Computed values

## Al3 Bi1 Ga1 Sb3 in No. 25, Sb_Bi⁰, 32-atom supercell, referenced to the pure elements
r2SCAN+D4 results
remark: doubtful: it includes the strain energy of another functional's geometry
formation energy: -0.59 eV

## Ir2P in Fm-3m, neutral P interstitial, 24-atom cell, P-rich
PBE results
formation energy: 1.89 eV

## Ge1 N4 Si2 in No. 6, V_Ge⁰ (site 2 of 2), 28-atom supercell, referenced to the pure elements
r2SCAN+D3(BJ) results
remark: doubtful: it includes the strain energy of another functional's geometry
formation energy: 9.44 eV

## Ir1 O4 W1 in No. 65, Ir_W⁰, 24-atom supercell, referenced to the pure elements
PBEsol results
formation energy: 3.41 eV

## Al2 As2 Ga1 P1 in No. 156, V_Ga⁰, 24-atom supercell, referenced to the pure elements
PBE results
formation energy: 3.33 eV

## O4 Ta1 W1 in No. 113, V_Ta⁰, 24-atom supercell, referenced to the pure elements
revPBE results
remark: doubtful: it includes the strain energy of another functional's geometry
formation energy: 2.36 eV

## CsCl-type MnHg in Pm-3m, neutral Mn vacancy, 32-atom cell, Mn-rich
MACE-MPA-0 (machine-learned potential) results
formation energy: -0.33 eV

## Al3 As1 Ga3 Sb5 in No. 1, As_Sb⁰ (site 3 of 5), 24-atom supercell, referenced to the pure elements
PBE+D3(BJ) results
remark: doubtful: it includes the strain energy of another functional's geometry
formation energy: -0.65 eV

## PtS in P42/mmc, neutral Cu interstitial, under -1% of biaxial strain in the (001) plane, 32-atom cell, Pt-rich
PBEsol results
formation energy: 1.49 eV

## BaSrHfTiO6 in F-43m, neutral Ba vacancy, 40-atom cell, from the pure elements
vdW-DF-cx results
remark: doubtful: it includes the strain energy of another functional's geometry
formation energy: 9.63 eV

## S4 V1 W1 in No. 187, v_S⁰ (next to 3 V), 24-atom supercell, referenced to the pure elements
PBE+D3(BJ) results
formation energy: 2.08 eV

## ordered Si₀.₅Ge₀.₅ in No. 1, V_Si⁰ (site 4 of 5), in the germanium-rich limit, using a cell of 30 atoms
PET-OMat-S (machine-learned potential) results
formation energy: 2.62 eV

## spinel MgGa₂O₄, Mg_Ga⁰, 28-atom supercell, referenced to the pure elements
PBEsol results
formation energy: 0.79 eV

## γ-CuI in No. 216, Fᵢ⁰, in the copper-rich limit, using a cell of 32 atoms
LDA results
formation energy: -2.52 eV

## Al3 Ga1 In2 N6 in No. 156, In_Al⁰ (site 2 of 3), 36-atom supercell, referenced to the pure elements
r2SCAN results
remark: doubtful: it includes the strain energy of another functional's geometry
formation energy: 2.61 eV

## Cl3 Ni1 Rb1 in No. 194, V_Rb⁰, 30-atom supercell, referenced to the pure elements
PBE results
remark: doubtful: it includes the strain energy of another functional's geometry
formation energy: 4.16 eV

## ZnSe in I-4m2, neutral Zn vacancy, under -1% of biaxial strain in the (001) plane, 32-atom cell, Se-rich
SevenNet-0 (machine-learned potential) results
formation energy: 0.87 eV

## Mo1 S2 Se6 W3 in No. 8, Moᵢ⁰, 24-atom supercell, referenced to the pure elements
r2SCAN results
remark: doubtful: it includes the strain energy of another functional's geometry
formation energy: 3.83 eV

## trigonal Se, Hᵢ⁰, 27-atom supercell, referenced to the pure elements
PBE+D3 results
remark: doubtful: it includes the strain energy of another functional's geometry
formation energy: 0.82 eV

## Al5 Ga1 N6 in No. 8, V_Al⁰ (site 4 of 5), 36-atom supercell, referenced to the pure elements
PBE results
formation energy: 9.01 eV

## Bi1 F5 in No. 87, V_F⁰ (1-fold site), in the bismuth-rich limit, using a cell of 24 atoms
PET-OMat-S (machine-learned potential) results
remark: doubtful: it includes the strain energy of another functional's geometry
formation energy: -0.80 eV

## Bi3SbSe2Te4, neutral Te-on-Bi antisite (site 2 of 3) in a sheet, 20-atom cell, from the pure elements
PBEsol results
formation energy: 1.39 eV

## ordered AlAs₀.₅P₀.₅ in No. 156, P_As⁰ (site 2 of 3), 48-atom supercell, referenced to the pure elements
PBEsol+D3(BJ) results
remark: doubtful: it includes the strain energy of another functional's geometry
formation energy: -0.31 eV

## HfTiSi4 in F222, neutral C interstitial, 36-atom cell, from the pure elements
PBEsol results
formation energy: 1.89 eV